Within DFT-PBEsol, fcc Ca (biaxially strained by +2% in the (111) plane, cell otherwise fixed) (remark: doubtful) is found to have a ρ$_{ph}$(300 K) along c of 8.932 μΩ·cm and a λ$_{ep}$ of 0.139. In the lab, unstrained Ca (fcc, Fm-3m) shows a resistivity of 3.6 μΩ cm (295 K).
Within DFT-PBEsol, tetragonal ordered Ta$_{0.5}$Nb$_{0.5}$Mo (space group P4/mmm, No. 123) (remark: doubtful) is found to have a ρ$_{ph}$(300 K) along c of 4.554 μΩ·cm and a λ$_{ep}$ of 0.269.
Within DFT-PBEsol, Ti$_2$CSn MAX phase (uniaxial strain ε = +2% along [0001]) (remark: doubtful: the result may have an error that comes from the set-up or the analysis) is found to have a ρ$_{ph}$(300 K) along c of 26.43 μΩ·cm.
Within DFT-PBEsol, hexagonal CaCu$_5$ (space group P6/mmm, No. 191) (in the CaPd$_5$ lattice) (remark: doubtful) is found to have a ρ$_{ph}$(300 K) along c of 6.990 μΩ·cm.
Within DFT-PBEsol, trigonal Na$_2$F (space group P$\bar{3}$m1, No. 164) (remark: doubtful) is found to have a ρ$_{ph}$(300 K) along c of 197.8 μΩ·cm and a λ$_{ep}$ of 0.126.
Within DFT-PBEsol, hexagonal Be (space group P6$_3$/mmc, No. 194) (uniaxial strain ε = +1.2% along [0001]) is found to have a ρ$_{ph}$(300 K) along c of 4.651 μΩ·cm and an electronic MFP λ$_e$ (T = 300 K) of 62.43 nm. In experiments on unstrained Be (hcp, P63/mmc), the resistivity is 4.3 μΩ cm (along c, 293 K).
Within DFT-PBEsol, D022 TiAl$_3$ (space group I4/mmm, No. 139) (remark: doubtful) is found to have a ρ$_{ph}$(300 K) along c of 10.47 μΩ·cm and a λ$_{ep}$ of 0.161. In the lab, TiAl3 (I4/mmm) shows a resistivity of 20 μΩ cm (film, approximate value).
alpha-Ta (biaxial ε$_∥$ = +1.5%, (001) plane) was studied in DFT-PBEsol, where its ρ$_{ph}$(300 K) along c equals 12.76 μΩ·cm and its electronic MFP λ$_e$ (T = 300 K) equals 3.505 nm. When unstrained Ta (Im-3m) is measured, the resistivity is 13.5 μΩ cm (298 K).
Within DFT-r2SCAN, hexagonal IrAg (space group P$\bar{6}$m2, No. 187) (in the IrCu lattice) is found to have a ρ$_{ph}$(300 K) along c of 16.36 μΩ·cm and an electronic MFP λ$_e$ (T = 300 K) of 5.086 nm.
trigonal CaAl$_2$Ga$_2$ (space group P$\bar{3}$m1, No. 164) was studied in DFT-PBEsol (remark: doubtful), where its ρ$_{ph}$(300 K) along c equals 40.94 μΩ·cm.
alpha-Zr (space group P6$_3$/mmc, No. 194) (biaxial ε$_∥$ = +2%, (0001) plane) was studied in DFT-PBEsol, where its ρ$_{ph}$(300 K) along c equals 49.80 μΩ·cm, its λ$_{ep}$ equals 0.694 and its electronic MFP λ$_e$ (T = 300 K) equals 2.948 nm. Experimentally, unstrained Zr (hcp, P63/mmc) has an electron–phonon coupling constant of 0.41. Experimentally, unstrained Zr (α hcp, P63/mmc) has a resistivity of 40 μΩ cm.
hexagonal HfB$_2$ was studied in DFT-PBEsol (remark: doubtful), where its ρ$_{ph}$(300 K) along c equals 5.465 μΩ·cm. In experiments on it, the resistivity is 8.8 μΩ cm (293 K).
Within DFT-PBEsol, trigonal Li$_2$F (space group P$\bar{3}$m1, No. 164) (remark: doubtful) is found to have a ρ$_{ph}$(300 K) along c of 115.2 μΩ·cm and a λ$_{ep}$ of 0.189.
Within DFT-PBEsol, trigonal Ag$_3$In (space group P$\bar{3}$m1, No. 164) is found to have a ρ$_{ph}$(300 K) along c of 5.001 μΩ·cm, a λ$_{ep}$ of 0.320 and an electronic MFP λ$_e$ (T = 300 K) of 19.68 nm.